Simulation summary

1. potassium hexafluoroiridate(IV) [P-3m1, #164], substitutional Sr impurity at the K site (SrK), substituted fraction x = 1/6: DFT-PBEsol density of electronic states g(E) within roughly 0.4 eV on either side of the Fermi level 0.626 states/eV per atom, spin polarization near E_F -39.32 %, total magnetization of the cell 2 μB, maximum spin magnetic moment on a single atom 0.377 μB
2. IrRu2Hf3 [P4/mmm, #123], neutral vacancy on the Hf sublattice (VHf) (next to 8 Ru), 24-atom supercell: BLYP density of electronic states g(E) within roughly 0.4 eV on either side of the Fermi level 0.327 states/eV per atom
3. VMnGaC [P-3m1]: HSE12 density of electronic states g(E) within roughly 0.4 eV on either side of the Fermi level 0.295 states/eV per atom, spin polarization near E_F 24.02 %, maximum spin magnetic moment on a single atom 3.141 μB
4. Sc2AsSe [P4/mmm], neutral As vacancy, 32-atom cell: DFT-r2SCAN density of electronic states g(E) within roughly 0.4 eV on either side of the Fermi level 0.451 states/eV per atom
5. IrNiCuS4 [Imma, #74]: optB88-vdW density of electronic states g(E) within roughly 0.4 eV on either side of the Fermi level 0.511 states/eV per atom
6. AlPt3 [I4/mcm, #140], substitutional Li impurity at the Al site (LiAl), substituted fraction x = 1/8: DFT (LDA) (remark: doubtful: the cell's symmetry or starting geometry may have kept it from a lower structure) density of electronic states g(E) within roughly 0.4 eV on either side of the Fermi level 0.626 states/eV per atom
7. Al4NAs3 [C2, #5]: HSE12s density of electronic states g(E) within roughly 0.4 eV on either side of the Fermi level 0.083 states/eV per atom
8. AuRhNb6 [Pm-3, #200], substitutional Pt impurity at the Au site (PtAu), substituted fraction x = 1/4: vdW-DF2 density of electronic states g(E) within roughly 0.4 eV on either side of the Fermi level 1.069 states/eV per atom
9. Ta14WMo [P4/mmm], neutral O interstitial, 32-atom cell: DFT-PBEsol density of electronic states g(E) within roughly 0.4 eV on either side of the Fermi level 1.046 states/eV per atom
10. SnY3Te2 [C2/m, #12], substitutional Zr impurity at the Y site (ZrY) (site 2 of 2), substituted fraction x = 1/15: EV93 density of electronic states g(E) within roughly 0.4 eV on either side of the Fermi level 0.388 states/eV per atom
11. NbZrSe3Te [Pm, #6]: DFT-PBEsol density of electronic states g(E) within roughly 0.4 eV on either side of the Fermi level 0.523 states/eV per atom
12. Cu2MgSrSi2 [P-3m1, #164], neutral Cu antisite on the Mg site (CuMg), 24-atom supercell: HISS density of electronic states g(E) within roughly 0.4 eV on either side of the Fermi level 0.335 states/eV per atom